First-principles data

## NbMo5PtAg (Pmm2, orthorhombic)
r²SCAN results
electronic DOS in a window of about ±0.2 eV centered on the Fermi energy: 1.030 states/eV per atom

## AlBNP (Pmm2, orthorhombic), uniaxial strain ε = +2.4% along [001]
rSCAN results
electronic DOS in a window of about ±0.2 eV centered on the Fermi energy: 0.166 states/eV per atom
average vF: 8.254 10⁵ m/s

## γ′-TiCo3, -0.75% (001) biaxial strain
rSCAN results
remark: doubtful
electronic DOS in a window of about ±0.2 eV centered on the Fermi energy: 0.841 states/eV per atom
average vF: 2.803 10⁵ m/s
spin polarisation in the vicinity of the Fermi level: -91.67 %
maximum local spin moment: 1.291 μB

## MgY2Au (P4/mmm, tetragonal)
LDA+SOC results
electronic DOS in a window of about ±0.2 eV centered on the Fermi energy: 0.911 states/eV per atom
average vF: 3.185 10⁵ m/s

## Hf3TiCN3 (Amm2, orthorhombic)
rev-vdW-DF2 results
electronic DOS in a window of about ±0.2 eV centered on the Fermi energy: 0.306 states/eV per atom

## Ta2Ru (P4/mmm, tetragonal)
WC results
electronic DOS in a window of about ±0.2 eV centered on the Fermi energy: 0.835 states/eV per atom
total energy with respect to the I4/mmm structure: 18.25 meV/atom

## LaCuZn2 (R3m, rhombohedral), with the lattice vectors of LaPtZn2
vdW-DF-C09 results
electronic DOS in a window of about ±0.2 eV centered on the Fermi energy: 0.720 states/eV per atom
average vF: 3.654 10⁵ m/s

## Ga2AlPBi2 (Imm2, orthorhombic)
LAK results
electronic DOS in a window of about ±0.2 eV centered on the Fermi energy: 0.019 states/eV per atom